Relaxed structures from a DFT study of P on S's site at the S core of the 30° Shockley partial in ZnS (F-43m)

They can include metastable forms and reference structures, such as a clean host or a free molecule. Learned potentials proposed many of the starting structures, and made any amorphous part.

The defect in the dipole's cell (PS287Zn288, charge -1), relaxed in r2SCAN:
576
Lattice="20.4859 -18.6917 0.9476 19.2474 18.6917 -1.1336 0 0 15.2456" pbc="T T T"
Zn 12.665 9.674 -0.458
Zn 25.904 9.767 -0.527
S 12.693 12.041 -0.461
S 25.896 12.069 -0.488
S 21.558 5.836 -0.362
Zn 17.108 6.582 -0.363
Zn 23.734 6.641 -0.422
S 17.105 8.927 -0.398
S 23.715 8.957 -0.442
Zn 19.303 9.713 -0.394
S 19.318 12.048 -0.375
Zn 14.911 12.797 -0.388
Zn 21.523 12.851 -0.403
Zn 21.613 3.511 -0.275
S 21.555 15.178 -0.339
Zn 17.184 15.937 -0.302
S 24.025 -0.399 -0.072
Zn 19.603 0.391 -0.087
Zn 26.151 0.443 -0.102
Zn 12.963 0.337 -0.031
S 22.006 -3.497 0.094
Zn 17.553 -2.719 0.093
Zn 24.196 -2.738 0.117
S 15.389 -3.513 0.17
S 28.749 -3.442 0.221
Zn 28.737 -5.835 0.31
S 13.266 -6.654 0.357
Zn 11.034 -2.745 0.397
Zn 30.99 -2.781 0.54
Zn 8.856 -5.837 0.553
S 8.835 -3.553 0.639
S 35.443 -3.544 0.626
Zn 4.526 -2.694 0.743
S 4.588 -0.369 0.849
S 31.177 -0.401 0.808
S 37.77 -0.412 0.758
Zn 35.606 0.382 0.802
Zn 2.435 0.416 0.914
Zn 9.185 0.396 0.989
S 35.744 2.711 0.982
Zn 4.859 3.503 1.091
Zn 31.47 3.603 1.113
P 9.327 2.673 1.232
S 31.448 5.895 1.182
Zn 29.253 0.628 1.318
S 29.255 2.872 1.349
Zn 7.141 6.581 1.252
Zn 11.499 3.345 1.445
S 11.584 5.788 1.412
Zn 27.023 6.693 1.356
S 27.014 8.99 1.368
Zn 24.812 12.87 1.428
S 24.856 5.859 1.481
Zn 13.765 6.554 1.494
Zn 20.431 6.611 1.542
S 13.786 8.922 1.453
S 20.415 8.941 1.512
Zn 15.988 9.687 1.505
Zn 22.608 9.741 1.47
S 16.013 12.036 1.518
S 22.609 12.061 1.495
Zn 18.223 12.82 1.534
S 16.128 2.714 1.612
S 22.739 2.721 1.64
Zn 18.301 3.49 1.637
Zn 24.886 3.547 1.559
S 18.247 5.827 1.551
S 18.264 15.159 1.598
Zn 20.483 15.966 1.576
S 20.733 -0.395 1.833
S 27.324 -0.383 1.832
Zn 16.3 0.382 1.819
Zn 22.892 0.398 1.817
S 14.162 -0.406 1.883
S 23.081 -15.94 2.023
S 18.687 -3.502 2.006
S 25.356 -3.484 2.041
Zn 20.865 -2.726 1.987
Zn 18.71 -15.172 2.058
S 18.764 -12.841 2.127
S 25.38 -12.829 2.118
Zn 20.977 -12.053 2.101
S 20.987 -9.714 2.12
Zn 23.197 -8.945 2.127
S 16.556 -6.615 2.148
S 23.185 -6.597 2.092
Zn 18.741 -5.828 2.09
Zn 25.39 -5.843 2.13
Zn 27.564 -2.754 2.09
Zn 14.252 -2.715 2.07
Zn 14.413 -12.038 2.211
S 14.393 -9.733 2.25
S 27.62 -9.727 2.194
Zn 16.586 -8.932 2.166
S 29.849 -6.606 2.232
Zn 29.838 -8.99 2.283
Zn 12.159 -5.865 2.272
S 12.126 -3.586 2.269
Zn 9.973 -8.931 2.392
S 9.956 -6.636 2.442
Zn 32.074 -5.889 2.388
S 32.111 -3.52 2.448
Zn 34.354 -2.775 2.535
S 5.572 -3.515 2.636
Zn 7.792 -2.702 2.57
S 7.826 -0.421 2.746
S 34.481 -0.425 2.697
Zn 32.353 0.426 2.736
Zn 38.883 0.395 2.671
S 1.316 -0.389 2.811
Zn 5.722 0.42 2.766
Zn 34.698 3.524 2.897
S 32.481 2.735 3.002
S 5.903 2.751 3.019
Zn 8.23 3.426 3.062
Zn 30.351 6.681 3.104
S 8.209 5.835 3.185
Zn 28.118 3.642 3.267
S 28.144 5.926 3.251
Zn 10.439 6.53 3.287
S 10.455 8.925 3.255
Zn 12.664 9.673 3.349
Zn 25.905 9.77 3.285
S 25.899 12.073 3.324
S 12.785 2.682 3.414
S 14.918 5.812 3.412
Zn 23.734 6.642 3.39
S 17.105 8.927 3.414
S 23.717 8.959 3.371
Zn 19.303 9.713 3.419
S 12.692 12.04 3.352
S 19.317 12.048 3.437
Zn 14.91 12.796 3.423
Zn 21.522 12.85 3.409
S 26.009 2.747 3.469
Zn 14.952 3.457 3.5
Zn 21.613 3.511 3.537
S 21.558 5.837 3.45
Zn 17.107 6.582 3.45
S 21.552 15.177 3.474
Zn 17.183 15.936 3.51
S 19.446 2.719 3.557
S 10.935 -0.533 3.713
S 17.445 -0.395 3.74
S 24.025 -0.399 3.739
Zn 19.603 0.391 3.724
Zn 26.151 0.443 3.709
Zn 12.985 0.358 3.783
Zn 22.003 -15.168 3.931
S 22.006 -3.497 3.904
Zn 17.553 -2.719 3.904
Zn 24.196 -2.738 3.928
S 19.776 -15.962 3.957
S 22.063 -12.826 4.003
Zn 24.291 -12.062 4.019
Zn 17.685 -12.05 4.039
S 24.303 -9.707 4.036
Zn 19.883 -8.939 4.026
S 19.862 -6.606 3.998
S 26.523 -6.587 4.047
Zn 22.057 -5.837 3.99
S 15.389 -3.512 3.979
S 28.749 -3.442 4.033
S 15.48 -12.85 4.106
S 17.683 -9.724 4.066
Zn 26.522 -8.956 4.089
Zn 15.438 -5.824 4.056
Zn 28.737 -5.835 4.121
Zn 13.29 -8.951 4.165
S 13.267 -6.653 4.17
Zn 11.031 -2.717 4.209
S 11.082 -9.713 4.284
Zn 8.861 -5.836 4.367
S 35.442 -3.545 4.438
Zn 30.99 -2.782 4.351
S 8.843 -3.549 4.455
Zn 4.522 -2.699 4.554
S 31.177 -0.401 4.619
S 37.769 -0.413 4.569
Zn 35.606 0.382 4.613
S 4.577 -0.373 4.664
Zn 9.102 0.333 4.726
Zn 2.425 0.414 4.728
S 35.743 2.71 4.793
Zn 4.825 3.516 4.906
Zn 31.47 3.603 4.924
S 31.448 5.895 4.994
Zn 29.253 0.628 5.128
S 9.314 2.684 5.057
Zn 7.121 6.602 5.066
S 29.255 2.872 5.16
S 11.557 5.76 5.223
Zn 27.023 6.694 5.168
S 27.015 8.992 5.18
Zn 24.817 12.878 5.24
Zn 11.558 3.356 5.259
S 24.857 5.86 5.293
Zn 13.755 6.536 5.301
S 13.776 8.905 5.264
S 20.417 8.943 5.324
Zn 15.98 9.678 5.315
Zn 22.609 9.744 5.282
S 16.008 12.029 5.329
S 22.614 12.066 5.307
Zn 18.219 12.816 5.346
S 16.131 2.712 5.427
Zn 24.886 3.548 5.37
S 18.247 5.827 5.363
Zn 20.432 6.612 5.354
S 18.261 15.156 5.41
Zn 20.479 15.964 5.389
S 22.74 2.722 5.451
Zn 18.304 3.49 5.451
S 20.734 -0.395 5.644
S 27.325 -0.383 5.643
Zn 16.308 0.379 5.632
Zn 22.892 0.399 5.628
S 14.168 -0.407 5.697
S 23.065 -15.941 5.844
S 18.687 -3.502 5.816
Zn 20.866 -2.726 5.797
Zn 18.709 -15.172 5.868
S 18.762 -12.841 5.938
S 25.368 -12.822 5.935
Zn 20.975 -12.052 5.91
S 20.986 -9.713 5.931
Zn 23.195 -8.944 5.936
S 23.184 -6.596 5.902
Zn 18.742 -5.828 5.901
Zn 25.389 -5.842 5.94
S 25.356 -3.484 5.852
Zn 27.564 -2.754 5.901
Zn 14.256 -2.718 5.881
Zn 14.414 -12.038 6.022
S 27.616 -9.718 6.011
Zn 16.586 -8.932 5.976
S 16.556 -6.615 5.959
S 29.848 -6.607 6.045
S 14.394 -9.733 6.061
Zn 29.837 -8.989 6.092
Zn 12.16 -5.861 6.082
S 12.126 -3.58 6.076
Zn 9.974 -8.929 6.205
Zn 32.074 -5.89 6.199
S 9.958 -6.634 6.256
S 32.111 -3.521 6.26
Zn 34.354 -2.776 6.346
S 5.582 -3.503 6.447
Zn 7.801 -2.681 6.373
S 34.481 -0.426 6.508
Zn 32.353 0.425 6.547
Zn 38.879 0.394 6.485
S 1.311 -0.391 6.625
S 7.837 -0.38 6.552
Zn 5.708 0.412 6.572
Zn 34.697 3.523 6.708
S 32.481 2.734 6.813
S 5.92 2.752 6.815
Zn 8.2 3.437 6.927
Zn 30.352 6.682 6.915
S 8.212 5.818 6.983
Zn 28.119 3.643 7.078
S 28.145 5.926 7.062
Zn 10.443 6.533 7.11
S 10.452 8.918 7.066
Zn 25.905 9.773 7.096
S 25.899 12.077 7.135
S 12.765 2.671 7.225
S 14.909 5.805 7.223
Zn 23.734 6.644 7.201
S 17.101 8.923 7.225
S 23.717 8.96 7.182
Zn 12.664 9.669 7.162
Zn 19.3 9.711 7.23
S 12.69 12.035 7.163
S 19.316 12.046 7.248
Zn 14.909 12.793 7.234
Zn 21.522 12.849 7.22
S 26.01 2.748 7.28
Zn 14.946 3.452 7.305
Zn 21.614 3.512 7.349
S 21.558 5.837 7.262
Zn 17.103 6.578 7.26
S 21.553 15.177 7.285
Zn 17.181 15.935 7.322
S 19.448 2.719 7.369
S 10.935 -0.54 7.521
S 24.025 -0.398 7.55
Zn 19.606 0.391 7.536
Zn 26.152 0.443 7.52
S 17.448 -0.397 7.554
Zn 12.99 0.336 7.598
Zn 21.99 -15.164 7.75
S 22.006 -3.497 7.715
Zn 17.556 -2.721 7.716
Zn 24.196 -2.737 7.738
S 19.769 -15.962 7.771
S 22.056 -12.824 7.816
Zn 24.279 -12.054 7.834
S 24.298 -9.702 7.849
Zn 19.883 -8.938 7.837
S 19.862 -6.606 7.808
Zn 22.057 -5.836 7.801
S 15.391 -3.513 7.791
S 28.749 -3.442 7.844
S 15.48 -12.851 7.917
Zn 17.684 -12.05 7.85
S 17.683 -9.725 7.877
Zn 26.516 -8.949 7.905
S 26.521 -6.583 7.86
Zn 15.44 -5.826 7.867
Zn 28.736 -5.835 7.933
Zn 13.291 -8.95 7.975
S 13.268 -6.651 7.979
Zn 11.036 -2.725 8.021
S 11.083 -9.713 8.096
Zn 8.859 -5.828 8.177
S 35.441 -3.548 8.25
Zn 30.989 -2.782 8.163
S 8.839 -3.538 8.261
Zn 4.523 -2.699 8.366
S 31.178 -0.401 8.431
S 37.767 -0.414 8.382
Zn 35.604 0.381 8.426
S 4.58 -0.37 8.474
Zn 2.424 0.414 8.538
Zn 9.129 0.318 8.574
S 35.74 2.71 8.606
Zn 4.833 3.518 8.717
Zn 31.47 3.603 8.736
S 9.323 2.681 8.844
S 31.449 5.894 8.805
Zn 29.254 0.628 8.94
Zn 7.12 6.595 8.877
S 29.255 2.872 8.971
S 11.558 5.762 9.039
Zn 27.024 6.695 8.979
S 27.016 8.993 8.991
Zn 11.57 3.366 9.091
S 24.857 5.86 9.103
Zn 13.759 6.538 9.118
S 13.775 8.904 9.077
S 20.415 8.942 9.134
Zn 15.98 9.678 9.128
Zn 22.608 9.744 9.093
S 16.008 12.028 9.14
S 22.613 12.065 9.118
Zn 24.816 12.878 9.053
S 16.122 2.71 9.233
Zn 24.888 3.548 9.181
S 18.243 5.825 9.174
Zn 20.429 6.611 9.164
Zn 18.219 12.816 9.157
S 18.262 15.155 9.221
Zn 20.48 15.964 9.2
S 22.742 2.722 9.262
Zn 18.299 3.488 9.26
Zn 16.31 0.378 9.444
Zn 22.894 0.398 9.439
S 14.169 -0.409 9.511
S 20.736 -0.396 9.455
S 27.325 -0.382 9.454
S 23.074 -15.94 9.649
S 18.689 -3.503 9.628
Zn 20.867 -2.727 9.609
Zn 18.703 -15.171 9.682
S 25.368 -12.821 9.741
Zn 20.97 -12.049 9.724
S 20.983 -9.711 9.743
Zn 23.191 -8.94 9.75
S 23.183 -6.593 9.715
Zn 18.743 -5.829 9.713
S 25.355 -3.481 9.664
Zn 27.564 -2.753 9.712
Zn 14.258 -2.722 9.694
S 18.759 -12.84 9.751
Zn 14.414 -12.04 9.833
S 27.616 -9.726 9.817
Zn 16.587 -8.933 9.788
S 16.558 -6.616 9.77
Zn 25.386 -5.838 9.753
S 14.395 -9.735 9.87
Zn 29.836 -8.991 9.907
S 29.847 -6.61 9.855
Zn 12.161 -5.862 9.893
S 12.127 -3.581 9.888
Zn 9.974 -8.928 10.014
Zn 32.073 -5.892 10.011
S 9.957 -6.632 10.064
S 32.11 -3.523 10.071
Zn 34.353 -2.777 10.158
Zn 7.8 -2.681 10.189
S 5.581 -3.502 10.259
S 34.48 -0.427 10.321
Zn 38.88 0.394 10.295
S 1.313 -0.39 10.436
S 7.837 -0.382 10.366
Zn 5.711 0.413 10.387
Zn 32.353 0.426 10.359
Zn 34.697 3.524 10.522
S 32.48 2.734 10.626
S 5.923 2.754 10.62
Zn 8.203 3.438 10.734
Zn 30.352 6.681 10.726
S 8.213 5.819 10.787
Zn 28.119 3.642 10.89
S 28.145 5.925 10.872
Zn 10.443 6.533 10.934
S 10.452 8.918 10.878
Zn 25.905 9.771 10.907
S 25.899 12.075 10.946
S 12.764 2.671 11.039
S 14.909 5.805 11.037
Zn 23.734 6.643 11.012
S 17.101 8.923 11.037
S 23.716 8.959 10.993
Zn 12.664 9.669 10.976
Zn 19.3 9.711 11.041
S 12.691 12.035 10.974
Zn 14.909 12.793 11.046
Zn 21.522 12.85 11.031
S 26.01 2.747 11.092
Zn 14.946 3.451 11.119
S 21.558 5.837 11.072
Zn 17.103 6.578 11.073
S 19.316 12.046 11.059
S 21.554 15.177 11.096
Zn 17.182 15.935 11.133
S 19.448 2.718 11.176
Zn 21.614 3.511 11.158
S 10.929 -0.538 11.325
Zn 19.606 0.39 11.347
Zn 26.152 0.443 11.332
S 17.449 -0.398 11.364
S 24.025 -0.398 11.362
Zn 12.987 0.332 11.414
S 22.006 -3.497 11.528
Zn 17.556 -2.722 11.527
S 19.772 -15.962 11.58
Zn 21.994 -15.164 11.557
S 22.057 -12.824 11.625
Zn 24.28 -12.053 11.646
S 19.861 -6.606 11.622
Zn 22.056 -5.836 11.615
S 15.393 -3.516 11.602
Zn 24.196 -2.737 11.552
S 15.479 -12.85 11.73
Zn 17.684 -12.049 11.664
S 17.682 -9.724 11.69
S 24.298 -9.701 11.658
Zn 19.882 -8.938 11.651
Zn 26.516 -8.948 11.711
S 26.521 -6.582 11.668
Zn 15.44 -5.828 11.678
Zn 28.736 -5.834 11.743
S 28.749 -3.442 11.655
Zn 13.291 -8.955 11.785
S 13.27 -6.658 11.787
Zn 11.033 -2.722 11.836
S 11.083 -9.714 11.905
Zn 8.86 -5.832 11.987
Zn 30.989 -2.782 11.974
S 8.84 -3.544 12.071
S 35.441 -3.547 12.061
Zn 4.524 -2.696 12.18
S 31.177 -0.401 12.242
S 37.769 -0.414 12.193
Zn 35.606 0.382 12.237
S 4.583 -0.369 12.287
Zn 2.429 0.415 12.349
Zn 9.145 0.328 12.419
S 35.743 2.71 12.417
Zn 4.835 3.518 12.532
Zn 31.47 3.603 12.548
S 9.316 2.688 12.632
S 31.448 5.895 12.616
Zn 7.122 6.604 12.688
Zn 29.253 0.628 12.751
S 29.255 2.872 12.783
Zn 27.023 6.692 12.79
S 27.014 8.99 12.801
Zn 11.561 3.356 12.918
S 11.559 5.76 12.854
S 24.856 5.859 12.914
Zn 13.757 6.536 12.935
S 13.777 8.905 12.889
S 20.416 8.942 12.945
Zn 15.981 9.678 12.94
Zn 22.608 9.743 12.904
S 22.612 12.064 12.929
Zn 24.814 12.876 12.864
S 16.133 2.71 13.038
Zn 24.886 3.547 12.992
S 18.247 5.826 12.984
Zn 20.432 6.612 12.975
S 16.009 12.029 12.952
Zn 18.219 12.817 12.968
S 18.263 15.156 13.032
Zn 20.481 15.965 13.011
S 22.74 2.722 13.073
Zn 18.305 3.489 13.068
S 14.17 -0.412 13.319
S 20.734 -0.395 13.268
S 27.324 -0.383 13.266
Zn 16.307 0.378 13.253
Zn 22.893 0.398 13.251
S 18.687 -3.502 13.441
Zn 20.866 -2.726 13.422
S 23.073 -15.939 13.454
Zn 18.708 -15.172 13.494
S 25.37 -12.819 13.547
Zn 20.975 -12.051 13.537
S 23.184 -6.596 13.527
Zn 18.741 -5.828 13.525
S 25.356 -3.484 13.476
Zn 27.564 -2.754 13.524
Zn 14.255 -2.723 13.504
S 18.762 -12.841 13.562
Zn 14.413 -12.038 13.646
S 20.986 -9.713 13.555
S 27.616 -9.715 13.621
Zn 16.586 -8.932 13.601
Zn 23.195 -8.943 13.564
S 16.556 -6.615 13.583
Zn 25.389 -5.842 13.566
S 14.393 -9.734 13.683
Zn 29.837 -8.988 13.72
S 29.848 -6.606 13.665
Zn 12.161 -5.873 13.7
S 12.13 -3.595 13.692
Zn 9.972 -8.931 13.825
Zn 32.074 -5.889 13.823
S 9.956 -6.637 13.875
S 32.111 -3.521 13.882
Zn 34.354 -2.775 13.969
Zn 7.799 -2.683 13.998
S 5.579 -3.508 14.07
S 34.481 -0.425 14.131
Zn 38.884 0.395 14.106
S 1.316 -0.389 14.247
S 7.839 -0.399 14.18
Zn 5.729 0.428 14.197
Zn 32.353 0.426 14.17
Zn 34.698 3.524 14.332
S 32.481 2.735 14.437
S 5.926 2.76 14.417
Zn 30.351 6.681 14.538
Zn 8.257 3.421 14.611
S 8.212 5.842 14.582
Zn 28.118 3.642 14.701
S 28.144 5.925 14.684
S 10.456 8.928 14.687
S 12.793 2.672 14.842
S 14.919 5.809 14.847
Zn 10.439 6.534 14.751
S 26.009 2.747 14.904
Zn 14.956 3.452 14.923
S 19.446 2.719 14.99
S 10.929 -0.576 15.127
S 17.446 -0.395 15.176
S 19.776 -15.962 15.391
Zn 22.003 -15.167 15.37
S 22.063 -12.826 15.437
S 19.862 -6.606 15.433
Zn 22.057 -5.837 15.426
S 15.48 -12.85 15.541
Zn 24.291 -12.061 15.461
Zn 17.685 -12.049 15.475
S 17.683 -9.724 15.501
S 24.303 -9.706 15.471
Zn 26.522 -8.956 15.527
Zn 19.883 -8.939 15.462
S 26.523 -6.587 15.481
Zn 15.437 -5.825 15.491
Zn 13.29 -8.951 15.599
S 11.082 -9.714 15.718
